{"compound": "hexagonal Sc₂Pb", "space_group": "P6₃/mmc", "method": "DFT-PBE", "mean density of states in a window of roughly ±0.2 eV centred on EF [states/eV per atom]": 1.684}
{"compound": "orthorhombic MoTaN₂", "space_group": "Pnnm", "method": "PET-MAD-S 1.6 (machine-learned potential)", "remark": "without LO-TO splitting", "ω_max(Γ) [cm^-1]": 561}
{"compound": "trigonal Ga₄TeSeS₂", "space_group": "P3m1", "method": "HSE06@PBE", "calculated E_gap [eV]": 1.01}
{"compound": "SrCaPb2O6", "space_group": "P4/mmm", "method": "DFT-PBEsol", "remark": "doubtful: it includes the strain energy of another functional's geometry", "heat of formation [eV/atom]": -1.54}